DFT results

Q: What does r2SCAN+rVV10 shifted to the HSE06 gap give for Sc2S2ICl in Pmm2?
A: The calculated onset above band gap is 0.21 eV, the onset of direct absorption at 10 per μm is 3.30 eV, the direct absorption at 589 nm is 0.00 per μm and the efficiency of an ideal solar cell 0.5 μm thick by direct absorption is 7.3 %.

Q: What does DFT (r2SCAN) give for Sc3Ag9Zn2 in Immm?
A: The interband ε2 (0.5 eV) is 105, the interband ε2 (0.75 eV) is 60, the interband ε2 (1 eV) is 37, the interband ε2 (1.25 eV) is 26, the interband ε2 (1.5 eV) is 16 and the interband ε2 (2 eV) is 10.

Task: estimate the r2SCAN+rVV10 result for RbZnRuBr6 in P312.
Answer: electron mass (in the ab plane) 3.9 m_e and electron mass (along c) 19 m_e

Q: What does r2SCAN+rVV10 give for TlZnAsSe3 in P21/m?
A: The volume is 25.7 Å³/atom.

Task: estimate the DFT (r2SCAN) result for La2Ga3Si in P-6m2.
Answer: states at the Fermi level per eV per atom of its element (La 5d) 0.69, states at the Fermi level per eV per atom of its element (La 4f) 0.063, states at the Fermi level per eV per atom of its element (Ga 4s) 0.014, states at the Fermi level per eV per atom of its element (Ga 4p) 0.14 and states at the Fermi level per eV per atom of its element (Si 3p) 0.16

Q: What does r2SCAN+rVV10 shifted to the HSE06 gap give for Cm2SiCl2 in P-3m1?
A: The refractive index at long wavelengths is 3.83, the electronic permittivity is 14.7, the refractive index at 589 nm is 2.51, the birefringence at long wavelengths is 1.571, the birefringence at 589 nm is 1.657 and the onset of direct absorption at 1 per μm is 0.60 eV.

Q: What does r2SCAN+U give for SrLa2Mn2O7 in I4mm?
A: The nearest neighbours (Mn–O) is 1.92 Å, the nearest neighbours (La–O) is 2.28 Å and the nearest neighbours (Sr–O) is 2.46 Å.

Q: What does r2SCAN+rVV10 give for C14H19NO5S in P21?
A: The electron mass (along b) is 4.8 m_e, the electron mass (at 20° from the normal to the ab plane) is 23 m_e and the electron mass (at 20° from a) is 47 m_e.